Computed values

Crystal, Space group, Case, Method, Remark, Result
α-cristobalite SiO2(101) with 4.9 single silanols per nm², -, "reaction O-Ta(NMe2)4* + H2O + H2O → O-Ta(NMe2)3(OH)* + HNMe2 + H2O (co-reactant's ligand exchange; following O-H* + Ta(NMe2)5 → O-Ta(NMe2)4* + HNMe2; the grafted Ta is bonded to one O of the surface), 1.63 nm² cell", HSE06-D3(BJ)//r2SCAN+rVV10, -, "calculated thin-slab band gap with surface states for the starting surface 4.72 eV; vacuum-aligned highest occupied eigenvalue of the initial slab -5.68 eV; lowest unoccupied orbital energy of the unreacted slab on the vacuum scale -0.96 eV; calculated E_LUMO − E_HOMO of the thin slab in the TS configuration (surface states counted) 4.05 eV; calculated E_gap (thin slab, incl. surface states, after reaction, any gas product removed) 4.59 eV; position of the slab's highest filled level on the vacuum scale following the reaction and release of any volatile product -5.74 eV"
cubic ZnTe, #216, "substitutional silicon impurity at the tellurium site (Si_Te), charge -2, no free-carrier scattering", r2SCAN + T-matrix and Boltzmann transport, this method missed its lab check on dopants that give free carriers; the defect's scattering is probably a little low; the change in the bonds probably reaches beyond the atoms calculated, lattice contribution to the thermal conductivity at 300 K with 1 × 10¹⁷ defects per cm³ 18.1 W/m·K; phonon heat conductivity for 1 × 10¹⁸ defects per cubic centimetre at 300 K 18.0 W/m·K; phononic thermal conductivity at 300 K with 1 × 10¹⁹ defects per cubic centimetre 17.4 W/m·K; phonon thermal conductivity at 300 K and a defect density of 1 × 10²⁰ cm⁻³ 13.9 W/m·K; phonon heat conductivity for 1 × 10²¹ defects per cubic centimeter at 300 K 6.59 W/m·K
4H-SiC, P63mc, "Mg on Si's site next to Mg on Si's site, on the hexagonal site of Si and the quasi-cubic site of Si, net spin 5 μB at charge +1 and 4 μB at charge 0, in a metastable form at charge 0", HSE06, "the spin is unsure; from an extrapolated curve; such barriers missed their lab check, and real ones can be far lower", classical hole capture barrier at charge 0 from the configuration coordinate diagram 0.00 eV
BaZrO3 perovskite, -, "(111) film at 0% biaxial strain, space group P-1, pseudocubic axes a ≤ b ≤ c", PBEsol, the same calculation in r2SCAN+rVV10 missed its lab check; its symmetry isn't settled; r2SCAN+rVV10 missed a lab check of how strain shifts anatase's soft mode, soft-mode fraction of the ionic dielectric constant along a 0.57; proportion of the ionic dielectric response along b arising from the soft phonon 0.54
cubic Ni, #225, "sulfur in an interstitial position (S_i), ferromagnetic, under 1 bar each of H2S and H2, if no compound forms", RPBE, not checked against measurements, log₁₀ solubility of S (S/host atomic ratio) at 100 °C -32.2; log₁₀ solubility of S (S/host atomic ratio) at 400 °C -19.1; log₁₀ solubility of S (S/host atomic ratio) at 800 °C -13.0
"SiH4* → SiH3* + H* on Cl-precovered, Si-terminated Mo3Si(110) (8.9 Cl/nm²)", -, 1.35 nm² cell, harmonic transition-state theory on optB88-vdW//rev-vdW-DF2, "the same calculation in rev-vdW-DF2 missed its lab check on clean surfaces' barriers; the layer rearranges into a higher form than its reference, and a lower one may exist", "decadic logarithm of the forward rate coefficient in s⁻¹ at 200 °C -4.0; decadic logarithm of the forward rate coefficient in s⁻¹ at 300 °C -1.6; decadic logarithm of the forward rate coefficient in s⁻¹ at 400 °C 0.1; log10 of the reverse rate coefficient in s⁻¹ per surface site at 300 °C, for unit coverages of the reacting species 7.7; log10 γ (reaction probability per gas-phase collision with the surface, no blocking by the layer, 300 °C) -13.4"
amorphous In-Ga-Zn-O (In:Ga:Zn = 1:4:1), -, "O atom (bonded to 1 In and 2 Ga; to 3 Ga without the defect; 2.56 Å from the defect) at interstitial H (charge -1; as H on metal; nearest metals Ga at 1.7 Å, Zn at 1.9 Å, Ga at 2.5 Å, Ga at 2.6 Å and Ga at 3.2 Å)", LAK on r2SCAN geometries, such values missed their lab check; a learned potential made the glass; usually not the lowest form at this charge, C_Q (e²qQ/h) of ¹⁷O 4.93 MHz
the reaction HfHCp(NH)Cl* → HfHCp(NH)* + Cl* on Hf/N-terminated HfN(100), -, -, RPBE//rev-vdW-DF2, -, energy barrier for the surface reaction from the adsorbed initial state 0.37 eV